* L12 ScPt3, in the TiPt3 lattice: DFT (PBE) (remark: without LO-TO splitting) highest Γ-point phonon frequency 245 cm⁻¹
* InAlPAs (R3m), (0001) plane strained biaxially by +1%: GFN1-xTB (tight binding) (remark: without LO-TO splitting) highest Γ-point phonon frequency 367 cm⁻¹